1. chromium monoboride [Pnma, orthorhombic]: PBEsol (remark: without LO-TO splitting) maximum zone-center phonon frequency (no LO-TO splitting) 835 cm^-1
2. Ag3PO4 [I-42m]: PBEsol (remark: without LO-TO splitting) maximum zone-center phonon frequency (no LO-TO splitting) 945 cm^-1